Calculated properties

r²SCAN run on NbVSn4 (I4/mcm) finished: enthalpy of formation = -0.01 eV atom⁻¹
r²SCAN run on tetragonal AgPd12Pt3 (P4/mmm) finished: enthalpy of formation = -0.02 eV atom⁻¹
r²SCAN run on GdCdSn2 (P4/mmm) finished: Im ε_inter at ħω = 0.5 eV = 144, Im ε_inter at ħω = 0.75 eV = 77, Im ε_inter at ħω = 1 eV = 41, Im ε_inter at ħω = 1.25 eV = 26, Im ε_inter at ħω = 1.5 eV = 19, Im ε_inter at ħω = 2 eV = 17
r²SCAN run on orthorhombic Ca3Cu3Zn (Cmcm) finished: mean Ca Bader volume = 15.8 Å^3, mean Cu Bader volume = 26.1 Å^3, mean Zn Bader volume = 24.8 Å^3
r²SCAN run on monoclinic Al2AuCu2 (C2/m) finished: mean Cu Bader volume = 14.5 Å^3, mean Au Bader volume = 24.9 Å^3, mean Al Bader volume = 7.7 Å^3
r²SCAN run on trigonal C2Cr3Ga2Nb (P3m1) finished: lightness in the CIE L*a*b* color space = 77, colour parameter a* = 0.00, CIE b* = 4, colour coordinate C* (CIELAB) = 4
r²SCAN run on TlGaSiF6 (P3m1) finished: average volume per atom = 15.4 Å³/atom
r2SCAN+U+rVV10 run on MnInIBr2 (P21/m) finished: absolute value of the spin moment μS at the Mn site (SOC included) = 4.42 μ_B